Computed values

* iron carbide (P6_322, #182), (0001) plane strained biaxially by -2.25%, remaining dimensions unchanged: PBEsol total magnetic moment per atom 1.26 Bohr magnetons per atom; vs measured: unstrained Fe3C (cementite, Pnma): saturation moment per atom 1.2 μB (291 K, average per Fe atom at 18 C)
* MnFe3PtNi3 (Imm2, #44), (001) plane strained biaxially by +1%, remaining dimensions unchanged: vdW-DF2 total magnetic moment per atom 1.66 Bohr magnetons per atom
* Sr3RuO6 (C2/m), -1.5% uniaxial strain along [100]: HSE06 total magnetic moment per atom 0.20 Bohr magnetons per atom
* Cr2NiCu (P4/mmm): r2SCAN total magnetic moment per atom 0.00 Bohr magnetons per atom